We ran PET-OMat-S (machine-learned potential) on a neutral Pd vacancy defect (v<sub>Pd</sub>) in tetragonal Yb<sub>2</sub>Pd<sub>2</sub>In (P4/mbm) (supercell size: 40 atoms, reference: pure elements) (remark: doubtful: it relaxed to a cell whose proportions differ from the given one's by over 8%) and found that its formation energy is 1.80 eV.

We ran PBEsol on a neutral Kr interstitial in Mg3Si2 (P4/mbm) (40-atom cell, Si-rich) (remark: doubtful) and found that its formation energy is 3.99 eV.

When a neutral In vacancy (site 2 of 4) in In7AsSb6 (I-4m2) (28-atom cell, from the pure elements) is calculated with LDA (remark: doubtful: it includes the strain energy of another functional's geometry), the formation energy is 2.85 eV.

We ran r2SCAN+D4 on a neutral H interstitial in RbK3Cu2As2 (Pm) (32-atom cell, from the pure elements) and found that its formation energy is 0.61 eV.

We ran r2SCAN+rVV10 on a neutral P vacancy defect (v<sub>P</sub>) (6-fold site) in hexagonal MnCo<sub>6</sub>P<sub>4</sub> (P-6m2) (supercell size: 33 atoms, reference: pure elements) (remark: doubtful: it includes the strain energy of another functional's geometry) and found that its formation energy is 2.82 eV.

We ran r²SCAN on a neutral O vacancy defect (v<sub>O</sub>) (site 2 of 3) in monoclinic Co<sub>3</sub>Se<sub>4</sub>O<sub>10</sub>Cl<sub>2</sub> (C2/m) (supercell size: 38 atoms, reference: pure elements) and found that its formation energy is 2.72 eV.

We ran r2SCAN+rVV10 on a neutral Cu vacancy defect (v<sub>Cu</sub>) (next to 4 Ag and 7 Cu) in monoclinic Ag<sub>2</sub>Cu<sub>7</sub> (C2/m) (27-atom host supercell, Ag-rich regime) and found that its formation energy is 0.95 eV.

We ran PET-OMat-S (machine-learned potential) on a neutral Nb vacancy defect (v<sub>Nb</sub>) (site 3 of 3) in orthorhombic Nb<sub>5</sub>Te (Cmmm) (24-atom host supercell, Nb-rich regime) and found that its formation energy is 2.46 eV.

We ran rev-vdW-DF2 on a neutral Li interstitial defect (Li<sub>i</sub>) in monoclinic Sn<sub>4</sub>S<sub>4</sub>Se<sub>3</sub>Te (Pm) (supercell size: 24 atoms, reference: pure elements) (remark: doubtful: it includes the strain energy of another functional's geometry) and found that its formation energy is -1.95 eV.

We ran N12 on the neutral K self-interstitial (K<sub>i</sub>) in tetragonal K<sub>2</sub>Na<sub>2</sub>SSe (P4mm) (supercell size: 24 atoms, reference: pure elements) (remark: doubtful: it includes the strain energy of another functional's geometry) and found that its formation energy is 2.16 eV.

We ran HSE06 on a neutral H interstitial in Ba2PdAg3Sb4 (P-4m2) (30-atom cell, from the pure elements) (remark: doubtful: it includes the strain energy of another functional's geometry) and found that its formation energy is 0.26 eV.

When neutral Mo on the W site (Mo<sub>W</sub>) in tetragonal WMoGeSi<sub>3</sub> (P4mm) (supercell size: 24 atoms, reference: pure elements) is calculated with PET-OMat-S (machine-learned potential), the formation energy is -0.47 eV.